formula  case  theory  remark  result
Al/Co-terminated CoAl(110) with adsorbed Al(C$_{2}$H$_{5}$)F  -  rev-vdW-DF2  this method missed its lab check  formation energy relative to Al(s), CH$_{4}$(g), HF(g) and H$_{2}$(g) -1.61 eV
SiHCH2CHCH2 adsorbed on Co/Si-terminated CoSi(100)  -  rev-vdW-DF2  this method missed its lab check  formation energy relative to CH$_{4}$(g), SiH$_{4}$(g) and H$_{2}$(g) 1.02 eV
adsorbed AlClI on Al-terminated θ-CuAl$_{2}$(001)  -  RPBE//rev-vdW-DF2  the same calculation in rev-vdW-DF2 missed its lab check  formation energy relative to Al(s), HCl(g), HI(g) and H$_{2}$(g) -2.64 eV
CCC surface species on a TaSi$_{2}$(10$\bar{1}$2) slab with silicon termination  -  optB88-vdW//rev-vdW-DF2  the same calculation in rev-vdW-DF2 missed its lab check; the surface itself rearranges  formation energy w.r.t. CH$_{4}$(g) + H$_{2}$(g) 4.22 eV
H interstitial near the amorphous HfO$_{2}$/amorphous InGaZnO$_{4}$ interface  5.8 Å into the amorphous InGaZnO4 from interface 2, bonded to 1 O at charge +1, bonded to 1 O at charge -1, Fermi level at the VBM of amorphous InGaZnO4, against H2 molecules  HISS  one site in one model; not checked against measurements  ΔH$_{f}$ (q = +1) -3.98 eV
adsorbed CH$_{3}$N(C)CH$_{2}$CN(CH)CH$_{3}$ on Co(0001)  -  r²SCAN+rVV10//rev-vdW-DF2  the same calculation in rev-vdW-DF2 missed its lab check; its magnetic state may differ from rev-vdW-DF2's  formation energy relative to CH$_{4}$(g), NH$_{3}$(g) and H$_{2}$(g) 8.08 eV
interstitial O in amorphous In-Ga oxide (In:Ga = 3:1)  at a site where it rests at charge 0 as a peroxide ion, with O bonded to In at 2.18 Å, In at 2.20 Å, In at 2.37 Å, and O bonded to Ga at 2.14 Å, In at 2.19 Å, Fermi level at the conduction band minimum, against ½O2  DD-PBE0  a learned potential made the glass; not checked against measurements, and a related check on crystals missed; one site in one model  charged-state formation energy (q = 0) 1.01 eV; charged-state formation energy (q = -2) -0.62 eV
adsorbed CH$_{3}$CH on Ru(10$\bar{1}$5)  -  RPBE//rev-vdW-DF2  the same calculation in rev-vdW-DF2 missed its lab check  formation energy w.r.t. CH$_{4}$(g) + H$_{2}$(g) 1.58 eV
a-In-Ga-Zn-O (In:Ga:Zn = 4:1:1) containing an F_i defect  mean over 5 sites with 2 In around the defect's anion, Fermi level at the conduction band minimum, against ½F2  HSE06  a learned potential made the glass; not checked against measurements  charged-state formation energy (q = -1) -3.04 eV
adsorbed CH$_{3}$CH$_{2}$CHC on Ni(111)  -  rev-vdW-DF2  this method missed its lab check  formation energy w.r.t. CH$_{4}$(g) + H$_{2}$(g) 2.94 eV
substitutional F at the O site in amorphous InGaZnO$_{4}$  oxygen position formerly bound to gallium at 1.86 and 1.90 Å, zinc at 2.06 Å and indium at 2.29 Å, Fermi level at the bottom of the conduction band, relative to half a molecule each of F$_{2}$ and O$_{2}$  DD-PBE0  a learned potential made the glass; not checked against measurements; one site in one model  charged-state formation energy (q = +1) 0.00 eV
CH2CHC adsorbed on Sc/Si-terminated ScSi(010) (axes c < a < b)  -  optB88-vdW//rev-vdW-DF2  the same calculation in rev-vdW-DF2 missed its lab check  formation energy w.r.t. CH$_{4}$(g) + H$_{2}$(g) 3.15 eV
adsorbed CHCCH on Mo(111)  -  r²SCAN+rVV10//rev-vdW-DF2  the same calculation in rev-vdW-DF2 missed its lab check  formation energy w.r.t. CH$_{4}$(g) + H$_{2}$(g) 2.62 eV
F interstitial in amorphous In-Zn-O (In:Zn = 2:1)  fluoride site at q = -1, bond lengths F–Zn 2.04 and 2.26 Å, F–In 2.25 Å, E$_{F}$ at the CBM, referenced to ½F$_{2}$  r²SCAN  a learned potential made the glass; not checked against measurements; one site in one model  charged-state formation energy (q = -1) -2.88 eV
Al(N(CH$_{3}$)$_{2}$) adsorbed on Al/Ir-terminated IrAl(110)  -  optB88-vdW//rev-vdW-DF2  the same calculation in rev-vdW-DF2 missed its lab check  formation energy relative to Al(s), CH$_{4}$(g), NH$_{3}$(g) and H$_{2}$(g) -0.50 eV
CHCHCH on Ni/Si-terminated NiSi(111) with 13.0 preadsorbed Si atoms per nm²  slab area 1.16 × 10⁻¹⁴ cm² per cell  rev-vdW-DF2  this method missed its lab check on clean surfaces  formation energy w.r.t. CH$_{4}$(g) + H$_{2}$(g) 2.73 eV; coverage-induced change in adsorption energy from the clean surface (positive if weaker) 0.29 eV
N_O defect in a-Ga-Zn-O (Ga/Zn = 2/1)  in place of an O atom that was bonded to Ga at 1.81 and 1.88 Å and Zn at 1.99 Å, Fermi level at the bottom of the conduction band, with 1/2 N$_{2}$ and 1/2 O$_{2}$ as references  HSE06  a learned potential made the glass; not checked against measurements, and a related check on crystals missed; a single hole may be bound too weakly; one site in one model  charged-state formation energy (q = 0) 4.51 eV
Cu vacancy in the (210) surface of fcc Cu  larger 180-site slab cell, bulk-terminated surface  r²SCAN  not checked against measurements; this ideal face wouldn't be stable in equilibrium  formation energy relative to the bulk 0.03 eV
Cl_O defect in a-In-Ga-Zn-O with a cation ratio of In:Ga:Zn = 3:1:1  O site, pre-defect bonds 2.00/2.06 Å to Zn and 2.12/2.21 Å to In, E$_{F}$ = E$_{C}$, vs. ½Cl$_{2}$ and ½O$_{2}$  HISS  a learned potential made the glass; not checked against measurements; one site in one model  charged-state formation energy (q = +1) 1.84 eV
interstitial N$_{2}$ in a-InGaZnO with In:Ga:Zn = 2:2:1  void-adjacent site where it sits as molecular N$_{2}$ in charge state 0, neither N bonded to a metal, E$_{F}$ at the CBM, relative to N$_{2}$ gas  HISS  a learned potential made the glass; not checked against measurements; without dispersion; one site in one model  charged-state formation energy (q = 0) 0.10 eV
adsorbed Ir(PF$_{3}$)$_{3}$ on Ir(111)  -  optB88-vdW//rev-vdW-DF2  the same calculation in rev-vdW-DF2 missed its lab check; some starts fell apart, so it may be short-lived  formation energy relative to Ir(s), HF(g), PH$_{3}$(g) and H$_{2}$(g) -8.52 eV
oxygen vacancy (V_O) close to the interface between amorphous SiO$_{2}$ and amorphous InGaZnO$_{4}$  layer: amorphous SiO$_{2}$, distance from interface 1: 3.2 Å, bonded atoms: 2 Si, Fermi level: VBM of a-InGaZnO$_{4}$, reference: O$_{2}$ molecules  r²SCAN  one site in one model; not checked against measurements  ΔH$_{f}$ (q = +1) 5.13 eV; ΔH$_{f}$ (q = 0) 5.43 eV
N on O's site in amorphous In-Ga oxide (In:Ga = 1:2)  at an O site originally bonded to Ga at 1.84 Å, Ga at 1.88 Å, In at 2.17 Å, Fermi level at the conduction band minimum, against ½N2 and ½O2  HSE06  a learned potential made the glass; not checked against measurements, and a related check on crystals missed; a single hole may be bound too weakly; one site in one model  charged-state formation energy (q = 0) 4.74 eV
an O vacancy near the interface of amorphous Al2O3 on amorphous InGaZnO4  5.1 Å into the amorphous InGaZnO4 from interface 2, at a site bonded to 2 In + 2 Zn, Fermi level at the VBM of amorphous InGaZnO4, against O2 molecules  r²SCAN  one site in one model; not converged with the cell's size; not checked against measurements  ΔH$_{f}$ (q = +1) 2.21 eV; ΔH$_{f}$ (q = 0) 3.35 eV
Rh(C2H4)Cp adsorbed on Rh(111)  -  optB88-vdW//rev-vdW-DF2  the same calculation in rev-vdW-DF2 missed its lab check  formation energy relative to Rh(s), CH$_{4}$(g) and H$_{2}$(g) 6.30 eV
Ti(N(CH3)2)3Cp adsorbed on Si-terminated C54-TiSi2(111)  -  rev-vdW-DF2  this method missed its lab check  formation energy relative to gas-phase Ti(N(CH$_{3}$)$_{2}$)3Cp -1.24 eV; formation energy relative to Ti(s), CH$_{4}$(g), NH$_{3}$(g) and H$_{2}$(g) 8.13 eV
oxygen vacancy (V_O) close to the interface between amorphous HfO$_{2}$ and amorphous In$_{3}$GaZn$_{2}$O$_{8}$  d = 6.4 Å from interface 1 into a-In$_{3}$GaZn$_{2}$O$_{8}$, first shell 1 Ga / 2 In / 1 Zn, E$_{F}$ = E$_{V}$ (a-In$_{3}$GaZn$_{2}$O$_{8}$), μ ref. O$_{2}$ molecule  r²SCAN  one site in one model; not checked against measurements  ΔH$_{f}$ (q = 0) 3.64 eV
H adsorbed on the Si-terminated (112) surface of tetragonal MoSi$_{2}$ with 14.5 preadsorbed F atoms per nm²  slab area 1.24 × 10⁻¹⁴ cm² per cell  RPBE//rev-vdW-DF2  the same calculation in rev-vdW-DF2 missed its lab check on clean surfaces; the surface itself rearranges; the layer has a lower arrangement that the search missed; may include a further rebuilding of the surface  H$_{2}$(g)-referenced formation energy -0.08 eV; coverage-induced change in adsorption energy from the clean surface (positive if weaker) 0.39 eV
N_O defect in a-In-Ga-O (In/Ga = 1/1)  O site, pre-defect bonds 1.98/2.04 Å to Ga and 2.16/2.54 Å to In, E$_{F}$ = E$_{C}$, vs. ½N$_{2}$ and ½O$_{2}$  HISS  a learned potential made the glass; not checked against measurements, and a related check on crystals missed; a single hole may be bound too weakly; one site in one model  charged-state formation energy (q = 0) 4.81 eV
cyclo[CCHCHCHCH]/HfSi(210) (Si termination, b < c < a)  -  optB88-vdW//rev-vdW-DF2  the same calculation in rev-vdW-DF2 missed its lab check  formation energy w.r.t. CH$_{4}$(g) + H$_{2}$(g) 4.68 eV
interstitial hydrogen near the interfaces of a HfO$_{2}$/SiO$_{2}$ bilayer dielectric on Si(110)  2.7 Å into the amorphous SiO2 from interface 3, the second interface of SiO2 with HfO2, bonded to 1 O at charge +1, bonded to 1 Hf at charge -1, Fermi level at the VBM of Si, against H2 molecules  r²SCAN  one site in one model; its depth differs with its charge; not checked against measurements  ΔH$_{f}$ (q = +1) 0.41 eV; ΔH$_{f}$ (q = -1) 1.90 eV
cyclo[CCCHCHCH] adsorbed on Al-terminated RuAl(100) precovered with 5.6 Cl per nm²  slab area 1.07 × 10⁻¹⁴ cm² per cell  r²SCAN+rVV10//rev-vdW-DF2  the same calculation in rev-vdW-DF2 missed its lab check on clean surfaces; the layer rearranges into a higher form than its reference, and a lower one may exist; the search may have missed a lower arrangement of the layer  formation energy w.r.t. CH$_{4}$(g) + H$_{2}$(g) 6.76 eV; coverage-induced change in adsorption energy from the clean surface (positive if weaker) 0.40 eV